Computed values

binary-encounter-Bethe (BEB) theory on G0W0 levels//ωB97X-D3(BJ) gives gaseous Ni(CO)3(OH2) (name: aquatricarbonylnickel) (remark: not checked against measurements) a total cross section for ionization by electron impact at 50 eV of 13.8 Å², a total cross section for ionization by electron impact at 70 eV of 15.6 Å², a total cross section for ionization by electron impact at 100 eV of 16.2 Å², a total cross section for ionization by electron impact at 200 eV of 14.5 Å², a total cross section for ionization by electron impact at 500 eV of 9.55 Å² and a total cross section for ionization by electron impact at 1000 eV of 6.10 Å².

ωB97M-V//r2SCAN+rVV10 gives the etch step (*N)SiF3 + HCl(g) + H2O(g) → *NH + H2O(g) + SiClF3(g) (HCl breaking the last Si-N back bond, with H2O as the proton's relay; once the site has reacted with 2 HF; the site also has a dative bond) on β-Si₃N₄(0001) with 6.0 × 10^14 cm⁻² NH₂ and 6.0 × 10^14 cm⁻² NH (simulation cell with a 1.50 nm² cross-section parallel to the surface) (remark: r2SCAN+rVV10 missed its lab check on barriers; a higher saddle may lie on the way; other bonds change too; the by-product is still bonded; the reference surface relaxed to a lower form; the saddle covers only a later part of the step; the saddle covers only part of the step) a reverse activation barrier relative to the adsorbed products of 1.23 eV.

r2SCAN gives Ti_Si–Fᵢ in 4H-silicon carbide (#186) (4H polytype, charge +1, nearly C3v symmetry, local vibrational mode: the only one, mainly a stretch of C-F) (remark: may lie within the host's longitudinal optical band) a ¹²C→¹³C isotope shift of the harmonic frequency for one C atom 1.44 Å from the defect's F of -12.4 cm⁻¹.

r2SCAN predicts that indium(III) arsenide (InAs) (#216) (under (111)[11-2] shear, all other stress components relaxed) has an ε⊥ (normal to the slip plane) at shear strain γ = 42% of -2.4 %.

r2SCAN+rVV10 gives the etch step (*O)3SiF + Cl2(g) → (*O)2SiClF + *OCl (Cl2 breaking the Si-O back bond) on amorphous SiO₂ with 4.1×10¹⁴ F atoms/cm² (initial Si site coordination: 1 F at 1.56 Å + 3 O at 1.61/1.62/1.63 Å, A_cell = 1.45 nm²) (remark: one patch of a glass that a learned potential made; one site of one small amorphous model; the surface is metastable, as it has a lower form) a new Si–Cl bond length in the product of 2.00 Å and a new O–Cl bond length in the product of 1.69 Å.

DD-PBE0 on HSE06 geometries predicts that Hf_Al–Hᵢ in wurtzite aluminum nitride (+1 charge state, S = 1/2, symmetry close to Cs) (remark: this charge is never the stable one) has a summed spin population Σρ(Al) of 0.06 electrons, a summed spin population Σρ(H) of 0.50 electrons, a summed spin population Σρ(Hf) of 0.02 electrons and a summed spin population Σρ(N) of 0.42 electrons.

r2SCAN-D4/SMD//B3LYP-D4 predicts that the aqueous cleavage of the Si-N bond of Si(NH2)3-NHBH2 (a cluster model of SiBN) by HF2⁻ (3 further explicit waters, etchant at 1 mol/L, associative path) (remark: this method missed its lab check; the change with temperature is unreliable; probably overstates the barrier, as another protonated group would leave first; ωB97M-V's Si-N barriers are far below those from measured etch rates) has a log10 k (Eyring, per bond, k in s⁻¹, 80 °C, 1 M etchant) of 1.7.

PBEsol on HSE06 geometries gives C on Al's site next to Ga on Al's site in α-Al2O3 (R-3c) (charge +2, spin 1/2, about C1 symmetry, nucleus: Al with 6 O at 1.83 to 1.97 Å, 1.86 Å from the atom with the most spin) (remark: the isotropic part lacks core polarization) a ²⁷Al isotropic hyperfine coupling constant of -19.9 MHz and an axial part b of the aluminum-27 hyperfine interaction (A∥ = A_iso + 2b) of 0.80 MHz.

transition-state theory on r2SCAN+rVV10 predicts that one HF molecule in vitreous GeS₂ (at the limiting aperture of a single model cell, centered 2.37 Å from the closest atom of the undeformed glass, with a nearest contact of 2.02 Å from diffusant H to network S) (remark: not checked against measurements; a learned potential made the glass; uncertain by an order of magnitude or more; a real film may be far more permeable) has a log_10 of the 200 °C dilute-gas permeability through that cell, expressed in mol s⁻¹ m⁻¹ Pa⁻¹ of -14.0 and a log_10 of the 400 °C dilute-gas permeability through that cell, expressed in mol s⁻¹ m⁻¹ Pa⁻¹ of -14.2.

harmonic transition-state theory on r2SCAN+rVV10//rev-vdW-DF2 predicts that the reaction SiHBr3* → SiBr3* + H* on Si-terminated Mo5Si3(110) (remark: the same calculation in rev-vdW-DF2 missed its lab check on barriers; the saddle is mainly another motion than the bond's breaking) has a log10(k1/s⁻¹), forward step, T = 200 °C of 11.8, a log10(k1/s⁻¹), forward step, T = 300 °C of 11.9, a log10(k1/s⁻¹), forward step, T = 400 °C of 12.0, a 300 °C reverse rate constant per site at unit coverages, log10(k/s⁻¹) of 1.6 and a log10 of the reaction probability per incident gas molecule at 300 °C of -0.5.

r2SCAN predicts that the recoil ejection of O from the surface of a-HfO₂ with OH at 6.7 per 100 Å² (O atom 3.17 Å below the topmost atom, with 3 O-Hf bonds to the surface, recoil along the outward surface normal, 1.19 nm² cell, 0 K) (remark: not checked against measurements; a learned potential made the glass) has a neutral O removal energy at frozen geometry of 9.81 eV.

LAK on r2SCAN+rVV10 geometries predicts that γ-InSe (R3m) with As on 2% of the Se sites (3.4×10²⁰ cm⁻³) (bulk layered crystal, periodic array of neutral dopants, site beside 3 In (in its layer's lower half, along z), at the undoped r2SCAN+rVV10 lattice, site symmetry 3m, no spin-orbit coupling) (remark: not checked against measurements; another form is close in energy, and other methods may prefer it) has a valence band maximum relative to the Fermi level in the undoped crystal with the same hole density and a uniform neutralising background of 0.237 eV.